Calculated properties

* Li1 O4 Os1 (I4̄m2, tetragonal): r2SCAN meta-GGA mean atomic volume 25.0 Å³/atom
* Al1 Co2 (Pnma, orthorhombic): r2SCAN meta-GGA mean atomic volume 11.8 Å³/atom
* Tm8Te (P-62m): r2SCAN meta-GGA compression modulus 50 GPa
* B2 Be1 C2 (Pmmn, orthorhombic): r2SCAN+rVV10 mean atomic volume 7.8 Å³/atom
* Ga1 Ti2 V1 (Fm3̄m, cubic): r2SCAN meta-GGA compression modulus 123 GPa
* Ta9Ir2Cu (P-3c1): r2SCAN meta-GGA computed bandgap 0.00 eV
* In7 Si2 (P2₁/m, monoclinic): r2SCAN meta-GGA ΔEf 0.01 eV per atom
* Cr1 O8 V3 (C2, monoclinic): r2SCAN+U shear elastic modulus 78 GPa, modulus of elasticity 197 GPa
* CrGa (R-3m): r2SCAN meta-GGA compression modulus 85 GPa
* Si2 V1 W1 (P2₁, monoclinic): r2SCAN meta-GGA magnetization M 0.00 μB/atom
* Cu1 I5 P1 (P1̄, triclinic): r2SCAN+rVV10 calculated density 4.75 g cm⁻³, E_hull (compound itself excluded from the hull) 32 meV per atom, cohesive energy of the solid 2.22 eV per atom, density of states at the Fermi level 0.58 per eV per atom
* Mn2Be (I4/mcm), (211) surface: r2SCAN meta-GGA surface energy γ 2.15 J/m^2